Simulation summary

PBE0-D3(BJ) predicts that the gas-phase reaction CuCl(PEt3) → CuCl + PEt3 has a length of the Cu-P bond to the dissociating ligand before dissociation of 2.146 Å, a total Mayer-Wiberg bond order to the leaving ligand of 0.52, a relaxed bond stiffness (inverse compliance) of the bond being cleaved of 168 N/m, a q_Bader(LG), reactant (LG = leaving group) of 0.29 e and a D_e (frozen fragment geometries) of 246 kJ/mol.
PBE0-D3(BJ) gives the gas-phase reaction Cu(hfac)2(PMe3) → Cu(hfac)2 + PMe3 (hfac: hexafluoroacetylacetonato) a length of the Cu-P bond to the dissociating ligand before dissociation of 2.303 Å, a total Mayer-Wiberg bond order to the leaving ligand of 0.44, a relaxed bond stiffness (inverse compliance) of the bond being cleaved of 105 N/m, a q_Bader(LG), reactant (LG = leaving group) of 0.35 e and a D_e (frozen fragment geometries) of 190 kJ/mol.